{"formula": "AlAs3Cs2O12", "sg": "R-3m", "xc": "r2SCAN meta-GGA", "volume [Å³/atom]": 12.7}
{"formula": "BaBiLi", "sg": "P-6m2", "xc": "r²SCAN+rVV10, averaged at 300 K", "mean hole mass [mₑ]": 0.23}
{"formula": "BCaLi", "sg": "Pnma", "xc": "r2SCAN meta-GGA", "volume [Å³/atom]": 21.1}
{"formula": "CrB-type PtZr", "xc": "DFT (PBEsol)", "density [g/cm³]": 12.72, "states at Fermi level [per eV per atom]": 0.40}
{"formula": "LiLaO2", "sg": "R-3m", "xc": "r²SCAN+U", "formation energy [eV/atom]": -3.00}
{"formula": "Ca2H6LiMn", "sg": "Fm-3m", "xc": "r2SCAN meta-GGA", "highest vibration at Γ, without the longitudinal shift [cm⁻¹]": 1688, "frequency of the strongest infrared line [cm⁻¹]": 1565, "share of the strongest infrared line in the strength of all [%]": 60, "strength of the strongest infrared line [km/mol per formula unit]": 4833, "strength per volume of all the infrared lines [km/mol per Å³]": 89.06}
{"formula": "HI", "sg": "P-4", "xc": "r²SCAN+D4", "density [g/cm³]": 3.54, "experiment": "HI (phase not stated): density = 3.58 g/cm³ (corrected to 0 K)"}
{"formula": "CaNiZn2", "sg": "Cmcm", "xc": "r2SCAN meta-GGA", "width of the hyperbolic range of photon energy [eV]": 0.00, "chroma C*": 4, "lightness L*": 82, "redness a*": 1, "yellowness b*": 4, "least plasma energy over polarisations [eV]": 3.05}
{"formula": "B2K3O12Ta3", "sg": "P-62m", "xc": "r2SCAN meta-GGA", "density [g/cm³]": 5.54, "cohesive energy [eV/atom]": 6.48, "experiment": "density = 5.61 g/cm³ (single crystal, measured density)"}
{"formula": "Bi2O12Sb2Ti3", "sg": "R3", "xc": "r2SCAN meta-GGA", "formation energy [eV/atom]": -2.24}
{"formula": "NaLiCu2Te2", "sg": "P21/m", "xc": "HSE06 hybrid DFT", "volume [Å³/atom]": 20.7}
{"formula": "ordered In0.25Ga0.75Se", "sg": "R3m", "xc": "an independent-particle absorption spectrum (r²SCAN+rVV10, shifted to HSE06's gap)", "birefringence at 589 nm": 0.012, "refractive index at 589 nm": 2.94, "computed height of the onset of absorption above the band gap [eV]": 0.21}
{"formula": "Hf2Th", "sg": "P6/mmm", "xc": "r2SCAN meta-GGA", "volume [Å³/atom]": 26.2}
{"formula": "CaGeRhSi", "sg": "Cmcm", "xc": "r2SCAN meta-GGA", "formation energy [eV/atom]": -0.68}
{"formula": "C2CoSc", "sg": "Amm2", "xc": "r²SCAN, quasi-harmonic to first order", "mean linear thermal expansion at 300 K by r2SCAN [10⁻⁶/K]": 7.8, "mean linear thermal expansion from 300 to 1000 K by r2SCAN [10⁻⁶/K]": 9.3, "mean Grüneisen parameter at 300 K by r2SCAN": 1.38, "thermal pressure coefficient at 300 K by r2SCAN [MPa/K]": 3.97}
{"formula": "rhombohedral BaBiO3", "sg": "R-3", "xc": "r2SCAN meta-GGA", "hole mass in the heaviest direction [mₑ]": 0.71, "holes' distance to the next band at their edge [eV]": 1.83, "electrons' least distance to the next band, among the states near their edge [eV]": 4.19, "holes' least distance to the next band, among the states near their edge [eV]": 1.43}
{"formula": "Chevrel-phase KMo6S8", "case": "wavelength: 555, thickness: 200", "xc": "r²SCAN, from the optical spectrum", "plasma energy of the free electrons [eV]": 1.43}
{"formula": "Al2Zn", "sg": "P-3m1", "xc": "r2SCAN meta-GGA", "volume [Å³/atom]": 15.5}
{"formula": "BrNbO2", "sg": "P4/nmm", "xc": "HSE06 hybrid DFT", "computed least direct gap [eV]": 2.48}
{"formula": "CsO8SbV2", "sg": "P21/c", "xc": "r2SCAN meta-GGA", "electron effective mass [m_e]": 3.77}
{"formula": "2H-CdI2", "xc": "r²SCAN, of the electrons alone, at long wavelengths", "birefringence": 0.203, "refractive index": 2.176, "experiment": "CdI2 (phase not stated): size of the birefringence = 0.3 (single crystal, at 400 nm, approximate, uniaxial negative, near absorption threshold), refractive index = 2.7 (at 600 nm)"}
{"formula": "Cd7I2Te6", "sg": "P-4m2", "xc": "r²SCAN+rVV10", "volume [Å³/atom]": 36.0}
{"formula": "Br2ClRb", "sg": "Pmc21", "xc": "r²SCAN+rVV10", "computed band gap [eV]": 2.24}
{"formula": "FeLa2O6Rh", "sg": "R-3", "xc": "r²SCAN+U", "computed band gap [eV]": 1.54}